DFT results

formula & space group & method & result \\
\hline
trippkeite CuAs$_{2}$O$_{4}$ & - & r2SCAN+U+rVV10, quasi-harmonic to first order & mean linear thermal expansion at 300 K by r2SCAN+U 12.4 10⁻⁶/K; mean Grüneisen parameter at 300 K by r2SCAN+U 0.69; thermal pressure coefficient at 300 K by r2SCAN+U 1.53 MPa/K; thermal expansion along a at 300 K by r2SCAN+U 19.0 10⁻⁶/K; thermal expansion along b at 300 K by r2SCAN+U 19.0 10⁻⁶/K; thermal expansion along c at 300 K by r2SCAN+U -0.8 10⁻⁶/K \\
MgNiSiO$_{4}$ & Imma & r2SCAN+U, quasi-harmonic to first order & mean linear thermal expansion at 300 K by r2SCAN+U 6.1 10⁻⁶/K; mean linear thermal expansion from 300 to 1000 K by r2SCAN+U 8.0 10⁻⁶/K; mean Grüneisen parameter at 300 K by r2SCAN+U 1.25; thermal pressure coefficient at 300 K by r2SCAN+U 3.71 MPa/K \\